Calculated properties

the reaction PH(OH)(g) + e⁻ → P(OH)⁺(g) + H⁻(g) + e⁻ was studied in r2SCAN-D4//ωB97X-D3(BJ) (remark: not checked against measurements), where its thermochemical threshold energy at 0 K equals 10.97 eV.
A substitutional Mo impurity at the C site in 4H-silicon carbide (space group P63mc) (4H phase, hexagonal carbon site, charge state 0, Mo displaced on relaxation as in a vacancy-interstitial pair, averaged over crystal directions) was studied in r2SCAN + T-matrix and Boltzmann transport (remark: this method missed its lab check; rough, as it's largely extrapolated to long waves), where its lattice thermal conductivity at 300 K (1e21 defects/cm³) equals 50.2 W/(m K).
Within PBEsol, perovskite-type SrTiO3 in which zinc replaces 1 of the strontium atoms in 4 formula units (stress-free, space group Pm, pseudocubic axes a ≤ b ≤ c) (remark: not checked against measurements; omits the quantum motion that keeps real SrTiO3 non-polar; includes local shifts around the defects) is found to have a mean polar displacement of Ti along a of 0.066 Å, a mean polar displacement of Ti along b of 0.000 Å and a mean polar displacement of Ti along c of 0.214 Å.
Heusler InNi2Mg (monocrystalline with (110) top facet, current flow along [1-10], zero surface specularity) was studied in r2SCAN + a Boltzmann size-effect model (remark: not checked against measurements; its bulk resistivity comes from a calculation that missed its lab check), where its square-wire resistivity at 295 K (5 nm wide) equals 24.0 μΩ cm, its square-wire resistivity at 295 K (10 nm wide) equals 15.3 μΩ cm and its square-wire resistivity at 295 K (20 nm wide) equals 10.8 μΩ cm.
F_i in an amorphous-HfO2 stack bounded by W(110) electrodes, with 6.2 more O atoms per nm² (2.2 Å from the terminating plane of the electrode at interface 1, density per area 8.8×10¹³ cm⁻²) was studied in r2SCAN (remark: one site in one model; not checked against measurements), where its formation energy at the electrode's Fermi level (against F2 molecules) equals -4.18 eV.
the antiphase boundary on (0 1 1) with displacement vector 1/2[1 0 0] in fluorite CoSi2 was studied in r2SCAN, where its radius of the largest interstitial hole, to the nearest nucleus equals 2.30 Å.
V_O in amorphous In-Ga-O (In:Ga = 1:2 at. ratio) (structure 2, 180 atoms per cell, E_F = E_C, μ = ½E(O2)) was studied in HISS (remark: a learned potential made the glass; not checked against measurements; corrected for the glass's own relaxation), where its formation energy at the most stable site (charge +2) equals 3.46 eV.
Within PBEsol, migration of the Ga_Ti–V_Ti pair in hcp titanium (path: the lowest for long-range travel within one plane) (remark: a rival form or path lies close; this method missed its lab check) is found to have a lowest principal value of the saddle's elastic dipole less the ground state's orientation average (positive if it expands the crystal) of -3.1 eV, a middle principal value of the saddle's elastic dipole less the ground state's orientation average (positive if it expands the crystal) of -1.7 eV and a highest principal value of the saddle's elastic dipole less the ground state's orientation average (positive if it expands the crystal) of 9.2 eV.
Within ωB97M-V//ωB97X-D3(BJ), the gas-phase dissociative ionization e⁻ + HfCp(NMe2)3 → Hf(NMe2)3 + Cp⁺ + 2 e⁻ (remark: not checked against measurements) is found to have a thermochemical threshold energy at 0 K of 12.78 eV.
An O vacancy (charge +2; 1.7 Å into the amorphous SiO2 from the interface at the C face (000-1) of 4H-SiC; nearest its centre are O at 2.0 Å, Si at 2.0 Å and O at 2.4 Å) in a stack of SiO2 on the basal planes of 4H-SiC was studied in PBEsol on HSE06 geometries (remark: atoms' shifts narrowly missed their lab check; one small model of the interface), where its initial-state O 1s binding-energy shift caused by the defect (one atom 2.0 Å from the defect's centre) equals 1.54 eV, its initial-state Si 2p binding-energy shift caused by the defect (one atom 2.0 Å from the defect's centre) equals 2.06 eV, its initial-state O 1s binding-energy shift caused by the defect (one atom 2.4 Å from the defect's centre) equals 1.51 eV, its initial-state Si 2p binding-energy shift caused by the defect (one atom 2.6 Å from the defect's centre) equals 0.71 eV, its initial-state C 1s binding-energy shift caused by the defect (one atom 2.8 Å from the defect's centre) equals 2.02 eV and its initial-state O 1s binding-energy shift caused by the defect (mean over 2 atoms 2.8 Å from the defect's centre) equals 1.87 eV.
defect complex of Sn_Ga and H near the interface of amorphous HfO2 on amorphous InGa3Zn2O8 (z = 2.6 Å into amorphous InGa3Zn2O8, with z = 0 at interface 1) was studied in r2SCAN (remark: one site in one model; includes a wider rearrangement of the stack; not checked against measurements), where its passivation reaction energy (negative if exothermic) exchanging atoms with H2 molecules (Fermi level at mid-gap of amorphous InGa3Zn2O8) equals -1.98 eV.
gaseous CH2tBu (name: neopentyl radical) was studied in ωB97M-V//ωB97X-D3(BJ), where its C 2p share of the orbital emptied by vertical ionization equals 95 % and its root-mean-square radius of the orbital emptied by vertical ionization equals 1.4 Å.
Within r2SCAN-D4//ωB97X-D3(BJ), the gas-phase dissociative electron attachment e⁻ + CuCp(N2) → Cu(N2)⁻ + Cp (remark: not checked against measurements) is found to have a thermochemical threshold energy at 0 K of 2.55 eV.
polar Pca2₁ ZrO2 containing La on 12.5% of cation sites together with compensating O-site vacancies on 3.12% of O sites ((111)-oriented film at 0% biaxial strain, single Zr28La4O62 special quasirandom structure) was studied in r2SCAN+rVV10 (remark: the polar phase is strongly distorted), where its mean Born effective charge of La equals 4.25 e, its mean Born effective charge of Zr equals 5.34 e and its mean Born effective charge of O equals -2.69 e.
Within r2SCAN-D4//ωB97X-D3(BJ), the gas-phase dissociative ionization e⁻ + AlMe2(OEt) → AlMe2⁺ + OEt + 2 e⁻ (remark: not checked against measurements; a structure keeps a stray imaginary mode) is found to have a thermochemical threshold energy at 0 K of 10.95 eV.
Within PBEsol (partly with r2SCAN force constants) + T-matrix and Boltzmann transport, a substitutional B impurity at the Ga site in alpha-gallium(III) oxide (space group R-3c) (neutral, B relaxed off-center, directionally averaged) (remark: the same calculation in r2SCAN missed its lab check; the change in the bonds probably reaches beyond the atoms calculated) is found to have a lattice thermal conductivity at 300 K (1e17 defects/cm³) of 15.2 W/(m K), a lattice thermal conductivity at 300 K (1e18 defects/cm³) of 15.2 W/(m K), a lattice thermal conductivity at 300 K (1e19 defects/cm³) of 14.9 W/(m K), a lattice thermal conductivity at 300 K (1e20 defects/cm³) of 12.9 W/(m K) and a lattice thermal conductivity at 300 K (1e21 defects/cm³) of 7.66 W/(m K).
the gas-phase ion-pair formation e⁻ + As(SiH3) → As⁻ + SiH3⁺ + e⁻ was studied in B2GP-PLYP-D3(BJ)//ωB97X-D3(BJ) (remark: not checked against measurements), where its thermochemical threshold energy at 0 K equals 9.71 eV.
a single N-for-O substitution in an amorphous oxide with cation composition In:Ga:Zn = 2:3:1 (O site, first coordination shell in the undefected structure: 2 Ga (1.84, 1.85 Å) + 1 In (2.16 Å)) was studied in DD-PBE0 (remark: a learned potential made the glass; not checked against measurements, and a related check on crystals missed; a single hole may be bound too weakly; one site in one model), where its transition level below conduction band (+1/0) equals 2.32 eV, its transition level below conduction band (0/-1) equals 1.32 eV, its transition level above valence band (+1/0) equals 1.43 eV and its transition level above valence band (0/-1) equals 2.43 eV.
Within r2SCAN with spin–orbit coupling + Boltzmann transport with a constant mean free path, orthorhombic Ga3Pd5 (space group Pbam) (after r2SCAN structural relaxation, unit cell with c < a < b) (remark: the same calculation in r2SCAN missed its lab check) is found to have an apparent carrier density from the size of the mean Hall coefficient at 295 K of 1.75 ×10²² cm⁻³ and a Hall mobility at 295 K per nm of mean free path of 2.00 cm²/(V s).
the bond-breaking step IrF6* → IrF5* + fluorine adatom on iridium (111) with a preadsorbed NH density of 5.8 nm⁻² (surface cell area 1.03 nm²) was studied in RPBE//rev-vdW-DF2 (remark: the layer rearranges into a higher form than its reference, and a lower one may exist), where its activation barrier from the adsorbed reactant equals 0.75 eV, its energy of the transition state relative to the gas-phase reactant equals -1.12 eV and its energy of the transition state less that on the clean surface, both relative to the gas equals -0.38 eV.
an isolated neutral Cu–W atom pair (lowest electronic state found, unrestricted calculation) was studied in scalar-relativistic ωB97M-V (remark: unlike r2SCAN's), where its net number of unpaired spins (0.5 Å apart) equals 1.
Within r2SCAN, interstitial Ti in amorphous WSi2 (relaxed from the largest voids, site-averaged) (remark: a learned potential made the glass) is found to have a Bader charge of Ti (at the easiest hop's saddle) of 1.24 e, a Bader volume of Ti (at the easiest hop's saddle) of 10.3 Å³, a magnetic moment of Ti (at the easiest hop's saddle) of 0.0 μB and a distance from Ti to its nearest atom (at the easiest hop's saddle) of 2.44 Å.
the gas-phase dissociative ionization e⁻ + SiI(OMe)3 → SiI(OMe)2⁺ + OCH3 + 2 e⁻ was studied in PBE0-D3(BJ)//ωB97X-D3(BJ) (remark: not checked against measurements), where its thermochemical threshold energy at 0 K equals 11.43 eV.
Within ωB97M-V without VV10//ωB97X-D3(BJ), gaseous C5F10O (name: perfluoro(3-methyl-2-butanone)) is found to have a dipole moment of 0.45 D and a mean static electronic polarizability of 10.7 Å³.